Simulation summary

With GGA-PBEsol, we obtain for SiSn in Cm (applied [100]–[010] shear of +1.5%) a strain energy per atom of 0.568 meV per atom and a shear stress of 0.463 GPa. With GGA-PBE, we obtain for Zn2SSe in P-4m2 (+1% biaxial strain in the (001) plane) a strain energy per atom of 0.912 meV per atom and a mean in-plane stress (negative in compression) of 0.789 GPa. Calculations on SSb2Te2 in R3m ((0001)-plane biaxial strain: +2.25%, cell clamped out of plane) with PBE+D3(BJ) yield a strain energy per atom of 9.476 meV per atom and a mean in-plane stress (negative in compression) of 2.280 GPa. Calculations on α-quartz silicon(IV) oxide in P3121 (ε_[0001] = -1%, uniaxial) with SevenNet-l3i5 (machine-learned potential) yield a strain energy per atom of 0.359 meV per atom and a stress along the uniaxial loading direction (positive for tension) of -0.852 GPa. Calculations on hafnium platinum silicide (HfPtSi) in F-43m ((110)-plane biaxial strain: +2%, cell clamped out of plane) with MS2 yield a strain energy per atom of 17.32 meV per atom and a mean in-plane stress (negative in compression) of 7.330 GPa. With LDA, we obtain for Mo4SeTe7 in P3m1 ((0001)-plane biaxial strain: +1%) a strain energy per atom of 2.575 meV per atom and a mean in-plane stress (negative in compression) of 1.673 GPa. Calculations on strontium titanium niobium oxide (Sr2TiNbO6) in P4/mmm ((001)-plane biaxial strain: +1.5%) with PET-OMat-S (machine-learned potential) yield a strain energy per atom of 6.243 meV per atom and a mean in-plane stress (negative in compression) of 4.981 GPa. With PET-MAD-S 1.6+D3(BJ) (machine-learned potential), we obtain for H3TeCCl3 in P21/c (ε_[010] = +2%, uniaxial) a strain energy per atom of 0.189 meV per atom and a stress along the uniaxial loading direction (positive for tension) of 0.123 GPa. With rigid-ion Morse (force field), we obtain for MgZn3O4 in Amm2 (-1% uniaxial strain along [100]) a strain energy per atom of 0.371 meV per atom and a stress along the uniaxial loading direction (positive for tension) of -0.978 GPa. With TPSS, we obtain for Al2AsSb in R3m ((11-20)-plane biaxial strain: +2%, cell clamped out of plane) a strain energy per atom of 9.042 meV per atom and a mean in-plane stress (negative in compression) of 2.658 GPa. Calculations on GeNi2Si in Pmc21 (applied [001]–[010] shear of +1.5%) with SevenNet-0 (machine-learned potential) yield a strain energy per atom of 0.643 meV per atom and a shear stress of 1.060 GPa. With PET-MAD-S 1.6 (machine-learned potential), we obtain for barium cadmium bismuth fluoride (BaCdBiF) in P4/nmm (ε_[001] = +1%, uniaxial) a strain energy per atom of 0.185 meV per atom and a stress along the uniaxial loading direction (positive for tension) of 0.226 GPa. Calculations on Ti4CoNiCu2 in P4mm (+1.2% biaxial strain in the (110) plane) with EAM (force field) yield a strain energy per atom of 2.782 meV per atom and a mean in-plane stress (negative in compression) of 2.483 GPa. Calculations on AsIn4P2Sb in P-4m2 ((001)-plane biaxial strain: -1.5%) with GFN1-xTB (tight binding) yield a strain energy per atom of 2.391 meV per atom and a mean in-plane stress (negative in compression) of -0.889 GPa. With PET-MAD-S 1.6 (machine-learned potential), we obtain for MgCu2 intermetallic in I4/mmm (ε_[100] = +1.5%, uniaxial) a strain energy per atom of 0.128 meV per atom and a stress along the uniaxial loading direction (positive for tension) of 0.239 GPa. Calculations on a free-standing 2D crystal of carbon (uniaxial strain of +2.25% in the sheet plane, transverse to the shortest primitive vector) with GGA-PBEsol yield a strain energy per atom of 13.34 meV per atom and a 2D uniaxial stress σ (positive in tension) of 7.433 N/m. Calculations on LiAgTa2O6 in R3 (-1.5% biaxial strain in the (0001) plane, other dimensions held) with MACE-MPA-0 (machine-learned potential) yield a strain energy per atom of 5.064 meV per atom and a mean in-plane stress (negative in compression) of -4.804 GPa. With CHGNet 0.3.0 (machine-learned potential), we obtain for bcc elemental tantalum ((001)-plane biaxial strain: -2%) a strain energy per atom of 5.232 meV per atom and a mean in-plane stress (negative in compression) of -2.336 GPa. Calculations on indium gallium nitride (InGaN2) in Cm (uniaxially strained by +3% along [001], zero transverse strain) with GFN1-xTB (tight binding) yield a strain energy per atom of 6.712 meV per atom and a stress along the uniaxial loading direction (positive for tension) of 4.705 GPa. With PET-OMat-S (machine-learned potential), we obtain for AgNiCu2Al4 intermetallic in Pmmm ((001)-plane biaxial strain: +3%) a strain energy per atom of 3.711 meV per atom and a mean in-plane stress (negative in compression) of 1.313 GPa. Calculations on 4H-carborundum in P63mc ((0001)-plane biaxial strain: +3%) with GGA-PBE yield a strain energy per atom of 31.79 meV per atom and a mean in-plane stress (negative in compression) of 15.30 GPa. With PET-MAD-S 1.6 (machine-learned potential), we obtain for hafnium titanate in I-4m2 ((001)-plane biaxial strain: +1.5%) a strain energy per atom of 4.937 meV per atom and a mean in-plane stress (negative in compression) of 4.157 GPa. With PBE+D4, we obtain for a free-standing 2D crystal of BiSbTe3 (uniaxial strain of +1.5% in the sheet plane, transverse to the shortest primitive vector) a strain energy per atom of 1.181 meV per atom and a 2D uniaxial stress σ (positive in tension) of 0.813 N/m. With GGA-PBE, we obtain for GeO8SiZr2 in I-4 (ε_[100] = -1.6%, uniaxial) a strain energy per atom of 2.400 meV per atom and a stress along the uniaxial loading direction (positive for tension) of -4.399 GPa.